WF4 on Si-terminated tetragonal WSi2(112)
functional: rev-vdW-DF2
remark: some starts fell apart, so it may be short-lived
nearest surface Si distance from adsorbate W: 2.52 Å
nearest surface Si distance from adsorbate F: 1.76 Å
longest W-F bond length in the adsorbate: 2.26 Å